Relaxed structures from a DFT study of Co on Al's site at the threading screw (c-type) dislocation in AlN (P63mc)

They can include metastable forms and reference structures, such as a clean host or a free molecule. Learned potentials proposed many of the starting structures, and made any amorphous part.

The defect in the dipole's cell (Al335CoN336, charge -1, net moment 3 μB), relaxed in r2SCAN:
672
Lattice="17.0646 -18.8737 2.4891 20.2065 18.8737 -2.4891 0 0 9.9566" pbc="T T T"
N 26.642 11.684 -1.413
N 17.379 11.669 -1.329
N 15.848 14.321 -1.316
N 20.458 11.692 -1.202
N 23.551 11.693 -1.232
N 18.909 14.404 -1.095
Al 14.231 9.888 -1.024
N 22.004 14.403 -1.044
Al 26.669 9.879 -0.87
Al 15.802 7.221 -0.824
Al 17.352 9.883 -0.764
Al 15.796 12.54 -0.825
N 20.448 17.109 -0.788
Al 25.118 7.186 -0.746
Al 20.453 9.887 -0.652
Al 23.56 9.886 -0.688
Al 25.116 12.578 -0.671
Al 17.351 4.503 -0.556
Al 18.903 7.189 -0.647
Al 22.011 7.187 -0.621
Al 18.896 12.586 -0.62
Al 22.004 12.584 -0.57
Al 20.459 4.494 -0.468
Al 23.578 4.487 -0.525
Al 17.332 15.275 -0.511
Al 20.445 15.279 -0.384
Al 18.91 1.807 -0.233
Al 22.026 1.802 -0.228
N 34.387 1.819 -0.24
N 4.911 4.508 -0.104
N 31.246 1.882 0.036
Al 1.795 0.885 0.096
Al 4.892 0.884 0.095
Al 35.957 0.882 0.146
N 7.977 4.614 0.098
Al 14.123 -0.922 0.201
Al 26.601 -0.932 0.245
N 9.332 2.073 0.175
N 32.841 4.531 0.223
Al 7.936 0.929 0.254
Al 32.785 0.917 0.274
N 9.597 7.205 0.401
Al 15.773 -3.578 0.496
Al 25.091 -3.592 0.51
Al 6.45 3.597 0.484
N 11.155 9.889 0.539
N 11.067 -4.498 0.605
N 11.157 4.502 0.589
N 29.799 -4.515 0.656
Al 29.718 -1.451 0.732
Al 11.062 1.5 0.674
N 29.719 4.504 0.69
Al 12.668 -3.526 0.828
Al 7.978 6.35 0.808
N 12.709 7.202 0.759
Al 26.61 -6.334 0.882
Al 28.096 -3.75 0.909
Al 31.324 3.533 0.917
Al 9.445 3.772 0.884
N 28.188 7.193 0.882
N 14.259 9.896 0.877
N 12.872 1.96 1.041
N 26.632 9.878 1.03
N 7.976 -4.484 1.061
N 31.52 -1.958 1.104
N 26.623 4.483 1.119
N 14.282 4.552 1.097
N 15.818 7.209 1.077
N 17.362 9.898 1.135
N 15.805 12.599 1.07
Al 11.132 -6.283 1.184
N 9.559 -1.737 1.228
N 28.206 1.724 1.243
Al 11.117 6.304 1.167
N 25.085 7.186 1.151
N 20.45 9.895 1.249
N 23.542 9.895 1.213
N 25.089 12.597 1.232
Al 9.572 -8.99 1.324
Al 29.742 -6.295 1.263
N 17.348 4.472 1.344
Al 29.78 6.278 1.286
N 18.903 7.182 1.254
N 21.996 7.184 1.281
Al 12.672 8.999 1.316
N 18.903 12.608 1.279
N 21.996 12.603 1.33
N 4.899 -4.475 1.352
N 20.445 4.472 1.434
N 23.545 4.474 1.378
N 17.342 15.315 1.382
Al 9.563 -3.619 1.517
N 6.425 -1.774 1.533
Al 28.221 8.979 1.47
Al 14.219 11.691 1.471
N 20.443 15.305 1.515
Al 8.015 -6.301 1.556
Al 31.332 -3.668 1.623
N 34.406 -1.746 1.641
N 15.772 1.748 1.58
N 25.072 1.772 1.56
Al 28.214 3.593 1.558
Al 12.704 3.681 1.559
Al 14.237 6.344 1.575
Al 26.665 6.288 1.637
Al 15.786 9.007 1.621
N 3.346 -1.769 1.675
N 18.883 1.767 1.669
N 21.99 1.768 1.674
Al 25.105 8.979 1.72
Al 17.334 11.692 1.749
Al 26.65 11.65 1.67
Al 15.751 14.394 1.738
Al 17.336 6.296 1.813
Al 18.893 8.989 1.801
Al 22 8.988 1.836
Al 23.551 11.683 1.846
Al 6.464 -3.609 1.921
Al 15.775 3.607 1.915
Al 20.448 6.291 1.912
Al 23.557 6.289 1.859
Al 20.441 11.688 1.874
N 17.306 -0.93 1.991
N 20.428 -0.925 1.978
N 23.531 -0.933 2.005
N 1.793 0.926 1.997
N 4.896 0.931 2.001
N 35.946 0.933 2.042
Al 25.115 3.602 1.955
Al 18.871 14.39 1.981
Al 21.992 14.381 2.033
Al 3.352 -3.6 2.081
N 14.098 -0.975 2.122
N 26.578 -0.95 2.118
N 7.942 0.942 2.12
Al 18.889 3.599 2.074
Al 22.002 3.597 2.086
Al 7.876 -0.885 2.23
Al 10.666 -0.716 2.208
Al 29.329 0.732 2.239
Al 14.14 0.947 2.188
Al 26.548 0.883 2.237
N 32.751 0.971 2.198
N 18.865 -14.374 2.337
N 18.875 -3.611 2.259
N 21.989 -3.614 2.272
Al 4.886 -0.91 2.342
Al 32.761 -0.947 2.261
Al 17.322 0.91 2.336
Al 23.539 0.908 2.349
Al 20.422 17.073 2.284
N 15.746 -14.368 2.433
N 20.431 -6.295 2.439
N 15.755 -3.616 2.392
N 25.101 -3.625 2.416
Al 1.79 -0.908 2.383
Al 35.944 -0.908 2.385
Al 20.438 0.909 2.365
N 10.97 1.001 2.436
N 6.469 3.622 2.39
N 17.315 -11.684 2.52
N 20.425 -11.678 2.488
N 18.874 -8.987 2.522
N 17.321 -6.297 2.494
N 23.546 -6.304 2.531
N 29.6 -0.988 2.487
N 23.521 -11.646 2.606
N 15.768 -8.996 2.637
N 21.981 -8.978 2.553
N 14.203 -11.666 2.7
N 25.1 -8.996 2.732
N 14.21 -6.335 2.695
N 12.639 -3.679 2.733
Al 15.746 -1.767 2.73
Al 18.876 -1.78 2.664
Al 21.986 -1.782 2.676
Al 3.344 1.782 2.681
N 9.55 3.697 2.744
N 8.023 6.327 2.708
N 26.648 -6.328 2.781
N 28.184 -3.707 2.765
Al 25.072 -1.785 2.789
Al 6.428 1.787 2.779
Al 34.375 1.765 2.796
N 31.287 3.68 2.825
Al 17.312 -15.294 2.882
Al 20.416 -15.294 2.86
N 12.643 -8.986 2.892
Al 20.435 -4.476 2.911
Al 18.873 -12.596 3.037
N 11.078 -11.671 3.003
Al 17.332 -4.477 2.968
Al 23.538 -4.482 2.993
Al 4.902 4.487 2.971
Al 14.207 -15.293 3.052
Al 15.771 -12.594 3.142
Al 21.968 -12.585 3.082
Al 17.333 -9.897 3.149
Al 20.427 -9.885 3.11
Al 18.884 -7.182 3.072
Al 21.979 -7.175 3.097
N 11.084 -6.298 3.085
Al 28.12 -1.856 3.063
Al 9.489 1.852 3.05
N 11.158 6.278 3.068
Al 23.515 -9.868 3.223
N 9.533 -8.985 3.223
Al 15.793 -7.202 3.198
N 29.779 -6.284 3.163
Al 14.245 -4.535 3.18
Al 7.974 4.525 3.229
N 29.735 6.304 3.187
N 12.71 8.971 3.216
Al 14.231 -9.886 3.332
Al 25.074 -7.195 3.274
Al 26.614 -4.516 3.272
Al 12.727 -1.955 3.318
Al 32.886 4.532 3.268
Al 12.672 -12.579 3.388
N 9.421 -3.723 3.387
Al 31.355 1.952 3.414
N 28.074 3.714 3.439
N 28.191 8.992 3.37
N 14.265 11.671 3.368
Al 26.634 -9.875 3.472
Al 12.68 -7.199 3.482
N 7.955 -6.328 3.457
N 31.296 -3.523 3.521
N 12.672 3.526 3.458
N 14.251 6.273 3.47
N 26.61 6.327 3.539
Al 9.565 7.196 3.472
N 15.81 8.976 3.519
Al 11.122 -9.894 3.629
Al 28.187 -7.184 3.577
N 25.081 8.994 3.621
Al 11.125 9.892 3.62
N 17.367 11.678 3.645
N 26.634 11.672 3.571
N 15.832 14.375 3.622
Al 11.1 -4.511 3.671
Al 29.701 -4.488 3.749
Al 11.074 4.499 3.687
N 17.35 6.268 3.712
N 18.906 8.975 3.7
N 21.996 8.985 3.737
N 23.546 11.699 3.747
Al 9.566 -7.208 3.842
N 6.424 -3.576 3.831
N 10.961 -1.373 3.803
N 15.789 3.563 3.806
Al 29.743 4.504 3.753
N 20.446 6.273 3.812
N 23.535 6.278 3.762
Al 12.664 7.193 3.849
N 20.453 11.693 3.775
N 29.613 1.36 3.853
N 25.072 3.576 3.865
N 18.902 14.404 3.883
N 22.004 14.406 3.934
N 3.334 -3.571 3.981
N 18.889 3.572 3.972
N 21.985 3.572 3.986
Al 28.217 7.199 3.953
Al 14.226 9.887 3.956
N 7.898 -0.868 4.077
N 14.132 0.867 4.103
N 26.558 0.869 4.094
Al 26.661 9.875 4.112
Al 15.788 12.575 4.132
Al 7.963 -4.594 4.177
Al 9.283 -2.054 4.211
N 4.873 -0.877 4.242
N 32.749 -0.857 4.175
N 17.314 0.877 4.229
N 23.522 0.875 4.248
Al 14.201 4.49 4.151
Al 26.618 4.578 4.233
Al 15.778 7.192 4.154
Al 25.094 7.212 4.234
Al 17.34 9.883 4.209
N 20.454 17.11 4.185
N 1.781 -0.878 4.282
N 35.933 -0.872 4.279
N 20.43 0.88 4.264
Al 12.473 1.77 4.263
Al 27.959 2.039 4.264
Al 18.888 7.187 4.329
Al 20.445 9.888 4.326
Al 23.552 9.895 4.291
Al 25.114 12.582 4.308
Al 4.894 -4.503 4.43
Al 31.086 -1.765 4.368
Al 17.319 4.494 4.419
Al 21.997 7.192 4.358
Al 18.891 12.585 4.357
Al 22.001 12.587 4.408
Al 20.439 4.495 4.51
Al 23.546 4.498 4.457
Al 17.329 15.279 4.464
N 15.81 -1.823 4.625
N 18.899 -1.81 4.563
N 22.011 -1.811 4.577
N 3.371 1.81 4.581
Al 15.715 1.803 4.6
Al 20.446 15.28 4.591
Al 6.424 -1.809 4.67
N 25.141 -1.813 4.689
Al 34.324 -1.791 4.67
N 6.51 1.809 4.68
Al 18.871 1.806 4.738
Al 25.081 1.801 4.686
N 34.426 1.828 4.695
N 17.31 -15.259 4.783
N 20.423 -15.261 4.761
N 20.448 -4.497 4.813
Al 3.334 -1.806 4.759
Al 21.988 1.805 4.756
N 14.191 -15.255 4.949
N 18.876 -12.577 4.938
N 17.337 -4.505 4.868
N 23.571 -4.502 4.896
N 28.291 -1.895 4.9
N 9.69 1.857 4.907
N 4.934 4.499 4.874
N 15.76 -12.573 5.042
N 21.985 -12.569 4.984
N 17.33 -9.894 5.049
N 20.437 -9.882 5.011
N 18.888 -7.193 4.973
N 21.999 -7.186 4.998
N 23.544 -9.874 5.123
N 15.791 -7.224 5.097
N 14.27 -4.611 5.076
Al 17.356 -0.882 5.064
Al 20.454 -0.884 5.056
Al 23.57 -0.884 5.091
Al 1.807 0.886 5.074
Al 4.926 0.881 5.084
Al 35.975 0.886 5.114
N 8.054 4.515 5.12
Al 17.3 -17.091 5.187
N 14.211 -9.874 5.231
N 25.114 -7.203 5.172
N 26.692 -4.523 5.165
N 12.915 -2.071 5.151
Al 14.311 -0.927 5.228
Al 26.763 -0.933 5.2
Al 8.121 0.924 5.184
N 32.891 4.607 5.165
N 12.651 -12.536 5.281
Al 18.898 -3.577 5.338
Al 32.924 0.928 5.316
N 31.509 2.056 5.261
Al 18.868 -14.395 5.415
N 26.669 -9.889 5.371
N 12.65 -7.201 5.385
Al 22.004 -3.577 5.35
N 9.61 7.194 5.37
Al 15.763 -14.397 5.511
N 11.091 -9.883 5.53
N 28.236 -7.207 5.475
Al 20.441 -6.274 5.517
Al 15.798 -3.594 5.458
Al 25.115 -3.577 5.503
Al 6.473 3.581 5.478
N 11.158 9.884 5.52
Al 17.33 -11.697 5.597
Al 20.425 -11.686 5.566
Al 18.885 -8.984 5.599
Al 21.979 -8.973 5.634
Al 17.345 -6.285 5.569
Al 23.545 -6.275 5.613
N 11.089 -4.498 5.571
N 29.809 -4.515 5.642
N 11.178 4.5 5.58
Al 23.513 -11.668 5.693
Al 15.797 -9.001 5.717
N 9.537 -7.196 5.743
Al 11.185 -1.498 5.653
N 29.719 4.521 5.652
N 12.706 7.189 5.746
Al 14.233 -11.675 5.773
Al 25.084 -8.983 5.812
Al 14.27 -6.346 5.788
Al 29.816 1.326 5.762
Al 9.577 3.529 5.805
Al 8.018 6.296 5.779
Al 26.647 -6.286 5.855
Al 12.802 -3.768 5.862
Al 28.218 -3.518 5.853
N 28.184 7.213 5.854
N 14.262 9.88 5.855
Al 12.678 -8.994 5.97
N 9.373 -1.957 6.023
Al 31.409 3.75 5.953
N 14.27 4.485 6.034
N 15.812 7.186 6.05
N 26.642 9.902 6.012
N 15.844 12.548 6.033
Al 11.121 -11.681 6.088
Al 11.13 -6.3 6.149
N 7.964 -4.549 6.082
N 28.032 1.928 6.083
N 26.617 4.54 6.137
N 25.081 7.207 6.135
N 17.369 9.875 6.108
Al 29.738 -6.28 6.25
N 12.687 1.739 6.2
Al 11.114 6.285 6.157
N 18.905 7.176 6.23
N 20.455 9.891 6.227
N 23.545 9.904 6.192
N 25.102 12.608 6.207
Al 9.573 -8.992 6.3
N 4.897 -4.468 6.33
N 31.356 -1.793 6.264
N 17.348 4.475 6.322
Al 29.774 6.302 6.256
N 21.998 7.183 6.26
Al 12.675 8.989 6.294
N 18.917 12.596 6.259
N 22.006 12.603 6.308
N 20.45 4.471 6.412
N 23.547 4.472 6.357
Al 28.226 8.995 6.45
Al 14.237 11.675 6.438
N 17.382 15.299 6.373
Al 9.542 -3.678 6.542
N 15.821 1.775 6.504
Al 12.682 3.621 6.49
Al 14.231 6.301 6.529
N 20.469 15.303 6.49
Al 8.009 -6.34 6.559
Al 31.307 -3.621 6.568
N 34.425 -1.757 6.571
N 6.473 -1.745 6.566
N 25.116 1.746 6.583
N 18.901 1.769 6.64
Al 28.203 3.657 6.606
Al 26.661 6.328 6.637
Al 15.787 8.989 6.594
Al 26.674 11.685 6.648
N 3.359 -1.764 6.66
N 22.007 1.765 6.658
Al 25.11 8.999 6.702
Al 17.357 11.659 6.726
Al 15.836 14.298 6.737
Al 17.339 6.295 6.791
Al 23.561 6.29 6.839
Al 18.9 8.979 6.779
Al 22.006 8.988 6.814
Al 23.563 11.69 6.824
Al 6.47 -3.604 6.9
Al 15.782 3.61 6.892
Al 25.123 3.596 6.935
Al 20.452 6.288 6.89
Al 20.455 11.683 6.853
N 17.351 -0.93 6.969
N 20.455 -0.925 6.957
N 23.575 -0.935 6.987
N 1.815 0.927 6.975
N 4.938 0.932 6.979
N 35.978 0.937 7.017
Al 18.895 3.6 7.049
Al 18.906 14.376 6.96
Al 22.013 14.38 7.011
N 17.318 -17.06 7.087
Al 3.355 -3.597 7.063
N 26.765 -0.978 7.109
N 14.306 -0.94 7.093
N 8.146 0.977 7.105
Al 22.009 3.595 7.067
N 18.891 -3.611 7.239
Al 8.106 -0.945 7.172
Co 30.2 -0.613 7.155
Al 11.576 0.722 7.181
Al 14.368 0.887 7.202
Al 26.742 0.922 7.204
N 32.919 0.959 7.179
N 18.876 -14.375 7.316
N 22.006 -3.615 7.25
Al 4.923 -0.908 7.324
Al 32.908 -0.887 7.256
Al 17.36 0.912 7.31
Al 20.458 0.909 7.344
Al 23.574 0.905 7.334
Al 20.47 17.069 7.266
N 15.76 -14.364 7.411
N 20.44 -6.297 7.418
N 15.779 -3.619 7.364
N 25.127 -3.621 7.399
N 11.279 -0.995 7.411
Al 1.803 -0.907 7.36
Al 35.962 -0.906 7.357
N 6.49 3.618 7.374
N 17.323 -11.682 7.498
N 20.436 -11.682 7.467
N 18.881 -8.989 7.501
N 21.991 -8.986 7.533
N 17.331 -6.3 7.47
N 23.556 -6.301 7.512
N 23.546 -11.676 7.59
N 15.776 -8.989 7.617
Al 18.904 -1.781 7.646
N 14.22 -11.643 7.673
N 25.108 -8.998 7.709
N 14.226 -6.322 7.689
N 26.67 -6.325 7.746
N 12.697 -3.693 7.722
Al 22.014 -1.782 7.652
Al 25.149 -1.769 7.731
N 29.754 1.083 7.722
Al 3.369 1.782 7.655
Al 6.499 1.769 7.714
N 9.606 3.68 7.711
N 8.036 6.336 7.671
Al 20.43 -15.295 7.838
N 28.261 -3.651 7.758
Al 15.819 -1.784 7.751
Al 34.439 1.786 7.817
N 31.331 3.707 7.812
Al 17.322 -15.294 7.862
N 12.647 -8.976 7.87
Al 17.347 -4.483 7.943
Al 20.448 -4.478 7.89
Al 14.218 -15.28 8.02
Al 18.88 -12.597 8.016
N 11.087 -11.657 7.99
Al 23.556 -4.476 7.974
Al 12.758 -1.848 8.025
Al 4.914 4.479 7.952
Al 15.779 -12.588 8.117
Al 21.98 -12.594 8.064
Al 17.339 -9.895 8.128
Al 20.434 -9.889 8.089
Al 18.891 -7.184 8.051
Al 21.989 -7.178 8.075
N 11.089 -6.273 8.051
Al 31.369 1.854 8.138
N 11.162 6.298 8.059
Al 23.529 -9.884 8.199
N 9.538 -8.966 8.201
Al 15.803 -7.197 8.185
Al 25.089 -7.192 8.243
N 29.787 -6.299 8.152
Al 14.274 -4.52 8.207
Al 26.657 -4.506 8.205
Al 8.001 4.537 8.158
N 29.739 6.291 8.156
N 12.713 8.982 8.193
Al 14.239 -9.871 8.312
Al 28.263 -1.876 8.258
Al 9.517 1.957 8.298
Al 32.909 4.523 8.288
N 28.194 8.984 8.35
N 14.27 11.668 8.339
Al 12.701 -12.535 8.374
Al 26.637 -9.886 8.448
N 31.446 -3.703 8.442
N 9.574 -3.522 8.44
N 12.823 3.724 8.36
N 14.291 6.328 8.43
Al 12.684 -7.188 8.456
N 7.996 -6.269 8.454
N 28.214 3.542 8.501
N 26.646 6.278 8.532
Al 9.566 7.199 8.455
N 15.822 8.992 8.495
Al 11.124 -9.879 8.61
Al 28.193 -7.189 8.559
Al 11.145 4.512 8.646
N 25.094 8.982 8.6
Al 11.123 9.888 8.597
Al 11.173 -4.494 8.668
Al 29.779 -4.499 8.717
N 17.364 6.277 8.694
N 23.55 6.269 8.738
N 18.915 8.973 8.68
N 22.003 8.981 8.715
Al 9.583 -7.187 8.833
N 6.457 -3.561 8.792
N 11.283 1.376 8.779
N 15.821 3.576 8.802
N 25.104 3.56 8.827
Al 29.809 4.497 8.753
N 20.458 6.271 8.791
Al 12.68 7.207 8.815
N 29.956 -1.24 8.866
N 18.911 3.572 8.949
Al 28.23 7.187 8.941
N 3.358 -3.571 8.961
N 14.346 0.87 9.049
N 22.007 3.57 8.966
Al 8.045 -4.487 9.135
N 8.114 -0.865 9.088
N 33 -0.853 9.117
N 26.746 0.853 9.114
Al 14.282 4.595 9.15
Al 31.587 -2.004 9.236
Al 9.773 -1.768 9.249
N 4.933 -0.875 9.217
N 17.371 0.878 9.21
N 20.461 0.879 9.243
N 23.576 0.873 9.227
Al 28.468 1.715 9.206
Al 12.961 2.055 9.185
Al 26.695 4.479 9.19
N 1.818 -0.878 9.259
N 36.005 -0.873 9.257
Al 4.927 -4.492 9.405
N 18.872 -1.808 9.546
Al 6.531 -1.801 9.586
N 21.988 -1.813 9.551
N 25.081 -1.831 9.627
N 3.349 1.812 9.554
N 6.436 1.825 9.61
Al 15.82 1.81 9.64
Al 25.185 1.792 9.612
N 20.435 -15.261 9.738
Al 3.377 -1.805 9.729
N 15.734 -1.807 9.652
Al 34.449 -1.802 9.698
N 17.321 -15.258 9.762
N 17.312 -4.496 9.847
N 20.433 -4.497 9.79
N 14.21 -15.246 9.923
N 18.878 -12.574 9.916
N 23.548 -4.508 9.874
N 12.553 -1.855 9.883
N 15.765 -12.565 10.018
N 21.989 -12.576 9.964
N 17.323 -9.884 10.028
N 20.433 -9.883 9.989
N 18.877 -7.188 9.952
N 21.989 -7.189 9.974
Al 20.437 -0.885 10.034
N 23.538 -9.881 10.096
N 15.766 -7.194 10.082
N 25.092 -7.226 10.143
N 26.621 -4.608 10.101
N 14.191 -4.512 10.098
N 28.013 -2.065 10.121
Al 17.319 -0.88 10.053
Al 23.541 -0.887 10.057
Al 17.322 -17.09 10.168
N 14.208 -9.868 10.211
N 12.663 -12.541 10.272
Al 18.881 -3.576 10.316
Al 21.989 -3.578 10.328
Al 18.876 -14.394 10.393
N 26.666 -9.89 10.35
N 12.637 -7.191 10.354
Al 15.775 -14.387 10.487
Al 20.427 -11.687 10.543
N 11.09 -9.881 10.508
N 28.226 -7.21 10.462
Al 20.433 -6.274 10.495
Al 17.331 -11.69 10.576
Al 18.881 -8.981 10.578
Al 21.976 -8.975 10.609
Al 17.333 -6.276 10.551
Al 23.534 -6.282 10.586
Al 23.517 -11.672 10.663
Al 15.787 -8.984 10.696
N 9.541 -7.189 10.73
Al 14.238 -11.67 10.759
Al 25.074 -8.996 10.788
Al 14.23 -6.292 10.76
Al 12.676 -8.983 10.948
Al 11.124 -11.682 11.061
N 17.303 -17.06 12.069
